{"compound": "Mg2GeSiO6(010) slab", "space_group": "P2_1/c", "system": "5.0 Å film", "method": "MS0", "remark": "doubtful: it includes the strain energy of another functional's geometry", "surface formation energy [J/m2]": 1.22}
{"compound": "Ti-V-Ir compound Ti5VIr6", "space_group": "Immm", "system": "(001) face, 12.1 Å film", "method": "vdW-DF-cx", "remark": "doubtful: it includes the strain energy of another functional's geometry", "surface formation energy [J/m2]": 3.21}
{"compound": "Sc-Ag-Zn compound Sc4AgZn", "space_group": "P4/mmm", "system": "(101) face, 9.4 Å film", "method": "PBEsol", "surface formation energy [J/m2]": 1.52}
{"compound": "La4Bi2AsN2(010) slab", "space_group": "C2/m", "system": "8.3 Å film", "method": "PBEsol", "surface formation energy [J/m2]": 0.79}